Simulation summary

Formula  Space group  Case  Method  Remark  Result
wurtzite ZnO(10-10) fluorinated to 11.9 F/nm²  -  Cl atom (bonded to 2 Zn of the surface) of reacted AlCl3 (split into AlCl2 (on F and O) and Cl (on Zn)), coverage 0.75 per nm²  r²SCAN ΔSCF on r²SCAN+rVV10 geometries  not checked against measurements; the surface is metastable, as it has a lower form; other products may be lower  Cl 2p3/2 binding energy shift relative to Cl bonded to Al in gas-phase AlCl3 -0.84 eV; initial-state term of ΔE_B(Cl 2p3/2) relative to Cl attached to Al in AlCl3 gas 0.81 eV; Cl 2p3/2 core-level shift minus its initial-state part, relative to Cl bonded to Al in gas-phase AlCl3 -1.65 eV
ordered AlSb0.5As0.5  P-4m2, tetragonal  F interstitial, an ordered alloy  DD-RSH-CAM  -  d_min(F–Al), q = +1 1.74 Å; d_min(F–Al), q = 0 1.85 Å; d_min(F–Al), q = -1 1.93 Å